First-principles data

| Crystal | Symmetry | Functional | Permittivity at 633 nm (ε1) | Permittivity at 633 nm (ε2) |
|---|---|---|---|---|
| Mg₂Au₃In | #123 | DFT-r2SCAN | -29 | 16 |
| TiNbAuGa | #47 | DFT-r2SCAN | -0.98 | 16 |